Calculated properties

r²SCAN gives HfZrNiP (No. 11) an orbital-resolved DOS at E_F for Hf 5d (eV⁻¹ per Hf atom) of 0.71, an orbital-resolved DOS at E_F for Zr 4d (eV⁻¹ per Zr atom) of 0.96, an orbital-resolved DOS at E_F for Ni 3d (eV⁻¹ per Ni atom) of 0.52 and an orbital-resolved DOS at E_F for P 3p (eV⁻¹ per P atom) of 0.086.
r²SCAN predicts that LaFe2Ge2 (No. 139) has a Curie transition temperature of 675 K, a mean-field critical temperature of 1140 K, a θ_CW of 1140 K and a spin wave (SW) bandwidth W_SW of 474 meV.
HSE06 predicts that full-Heusler Na2TlSb has a calculated E_g^dir of 0.82 eV, a calculated E_gap with SO coupling of 0.35 eV and a calculated minimum direct band gap with spin-orbit coupling of 0.38 eV.
r²SCAN gives Sc6Ru5Pd (Immm) an ω_p of 5.69 eV, an RMS Fermi velocity of 6.29 ×10⁵ m/s, a ρ_0λ product of 10.1 ×10⁻¹⁶ Ω m², a lowest free-carrier plasma energy of 5.09 eV, a maximum Drude plasma frequency of 6.39 eV and a ρλ along the most favorable axis of 8.30 ×10⁻¹⁶ Ω m².
r2SCAN+U gives Cs2CoSiO4 (No. 36) a site-averaged Co spin moment (incl. induced contributions) of 3 μ_B.
r²SCAN predicts that SrPt2Zn2 (No. 139) has an ε″ (interband, 3 eV) of 7.5 and an ε″ (interband, 5 eV) of 4.6.
r²SCAN gives Ti2Zn3 (I4/mmm) an optical absorption per unit volume of a small spherical particle in water between 400 and 700 nm of 15 μm²/μm³ and an optical absorption per unit volume of a small spherical particle in water between 700 and 1350 nm of 6.2 μm²/μm³.
r²SCAN predicts that Sc2Ni9Cu (No. 123) has a N(E_F) of 0.84 per eV per atom.
r2SCAN + SOC predicts that AgHBr3 (No. 2) has a valence-band spin splitting Δ_v of 0.00 meV, a spin-splitting parameter α of the valence band of 0.00 eV Å, a spin-orbit-induced spin splitting in the conduction band of 0.00 meV and a spin-splitting strength α in the conduction band of 0.00 eV Å.
r2SCAN + SOC predicts that CsSnBrF2 (No. 8) has a r2SCAN E_g w/ SOC of 3.74 eV.
HSE06 gives LaBiO3 (No. 62) a calculated E_g^dir of 3.86 eV, a calculated E_gap with SO coupling of 3.55 eV and a calculated minimum direct band gap with spin-orbit coupling of 3.58 eV.
r²SCAN gives MgPtGa3 (No. 107) a bulk modulus B_0 of 88 GPa.